First-principles data

crystal & space group & functional & result \\
\hline
pyrochlore gadolinium iridate & - & r2SCAN meta-GGA & magnetisation 1.39 T; spin polarisation at Fermi level -78 % \\
BiCuSnS$_4$ & Imma & HSE06 hybrid DFT & calculated least direct gap 0.98 eV; calculated band gap with spin-orbit coupling 0.29 eV; calculated least direct gap with spin-orbit coupling 0.98 eV \\
Ac3Cu2RuO9 & C2/m & HSE06 hybrid DFT & calculated least direct gap 0.51 eV \\
Mg$_3$NiPt$_2$ & Cmmm & r2SCAN meta-GGA & mean Bader charge (Mg) 1.60 e; mean Bader charge (Ni) -0.97 e; mean Bader charge (Pt) -1.92 e \\